Computed values

crystal	space group	case	functional	remark	result
In3IrLa3Sn2	P-62m	-	HSE06	-	ΔH_f -0.8 eV/atom
Al5CoCu3	C2	Hg substituting for Al (next to 4 Cu), 1-in-20 replacement	PBEsol	-	density of states within about 0.4 eV of the Fermi energy 0.569 states/eV per atom; spin polarisation near the Fermi level -32.11 %; total spin magnetic moment of the cell 3.666 μB; highest spin magnetic moment among all atomic sites 1.015 μB
Au3In4	I-43d	Hg substituting for Au, 1-in-12 replacement	r²SCAN	-	lattice parameter a 8.512 Å; avg. dopant–NN distance (8 neighbors) 3.069 Å; volume change per atom 1.593 %
Ba2CdH6	I4/mmm	In substituting for Cd, 1 in 5	PBEsol	-	substitution energy E_sub 0.9 eV
AlHf3N	Cmcm	B substituting for N, 1-in-6 replacement	PBEsol	-	density of states within about 0.4 eV of the Fermi energy 0.529 states/eV per atom
As5Mo4P3	Cm	-	PBEsol	-	density of states within about 0.4 eV of the Fermi energy 0.336 states/eV per atom
O8Ti3W	C2	-	PBEsol+DMFT	-	largest paramagnetic-state d-shell local moment at long times 0.125 μB; largest unscreened (instantaneous) d-shell local moment 1.263 μB
TiCoAs	Pnma	(010) surface, 7.3 Å film	PBEsol	-	work function Φ 4.4 eV
CuGaHf4	P4/mcc	-	r²SCAN	-	density of states within about 0.4 eV of the Fermi energy 1.039 states/eV per atom
Sr2MgP2	Cmc21	-	r²SCAN	-	Debye characteristic temperature from elastic data 341.2 K
MnNi3Ga2	P-3m1	(10-10) surface, 7.0 Å film	LDA	-	net spin moment 0.7 μB/atom
MnPt3Sb8	R-3	neutral H in an interstitial position, vs. pure elements, 24 atoms/cell	PET-OMat-S (machine-learned potential)	not the ground state	defect formation energy 0.3 eV
As4Ru6Y	P-6m2	-	r²SCAN	doubtful: the average over energy may be far from the value at the Fermi level itself, and can even change the other way	density of states within about 0.4 eV of the Fermi energy 0.504 states/eV per atom
NiO3Pt	R-3	-	SevenNet-l3i5 (machine-learned potential)	not the ground state	B_0 156 GPa
Al4CuNi2	R3m	(11-20) surface plane, thickness t = 5.5 Å	LDA	doubtful: the k-mesh, or the interpolation on it, may be too coarse	density of states within about 0.2 eV of the Fermi energy 0.617 states/eV per atom
Hf3VN	Cmcm	-	r²SCAN	-	volume 16 Å³ per atom
MgScY2	-	(110) slab, ~7 Å thick	PBEsol	-	work function Φ 3.2 eV
Ru2Co2NiAl5	Amm2	-	r²SCAN	-	density of states within about 0.2 eV of the Fermi energy 0.259 states/eV per atom; spin polarisation near the Fermi level 9.49 %; highest spin magnetic moment among all atomic sites 0.434 μB
stannite-type Cu2GeS4Zn	-	Ru substituting for Cu, 1-in-8 replacement	PBEsol	doubtful: the moment doesn't fit the electron count, so bands are partly filled on this k-mesh	total spin magnetic moment of the cell 2.066 μB; highest spin magnetic moment among all atomic sites 0.990 μB
ISbZn	Cmcm	2D sheet, 1-layer-thick film	rVV10	-	VBM depth below vacuum 5.0 eV
Li3SbNi2O6	C2/m	(010) surface, 4.5 Å film	mTASK	-	net spin moment 0.3 μB/atom
Co3Ti2Y	P4/mmm	-	optB86b-vdW	-	calculated bandgap energy 0.0 eV
Ca5Y3S8	R-3m	neutral Y vacancy, 32-atom cell, from the pure elements	LDA	doubtful: it includes the strain energy of another functional's geometry	defect formation energy 2.7 eV
LuS2Tl	R-3m	In substituting for Tl, 1-in-7 replacement	MS0	-	calculated largest gap near E_F 1.371 eV; calculated E_LUMO − E_HOMO 1.371 eV
AlCu2InTe4	I-42m	(100) surface plane, thickness t = 6.1 Å	WC	-	calculated E_g^dir 1.106 eV
BeHg3S2Te2	Amm2	-	LDA	-	volume 26 Å³ per atom
CrCs2F6	Fm-3m	(110) surface plane, thickness t = 9.4 Å	r²SCAN+rVV10	-	calculated bandgap energy 0.5 eV
Cd5S3Te3Zn	Cm	neutral Te on the Cd site (site 4 of 5), vs. pure elements, 36 atoms/cell	SCAN+rVV10	doubtful: it includes the strain energy of another functional's geometry	defect formation energy 2.3 eV
Br2Cl4Cs2Te	I4/mmm	(100) surface plane, thickness t = 11.3 Å	r²SCAN	-	surface energy 0.1 J/m2
BaCaMg	I4mm	neutral Ca vacancy, 27-atom cell	HSE06	-	density of states within about 0.4 eV of the Fermi energy 0.949 states/eV per atom
Hf3ZrRh2	P4/mmm	(110) surface, 4.6 Å film	PBEsol	-	work function Φ 4.0 eV
CoO2Pd delafossite	-	Nb substituting for Pd, 1-in-7 replacement	PBEsol	-	density of states within about 0.4 eV of the Fermi energy 0.372 states/eV per atom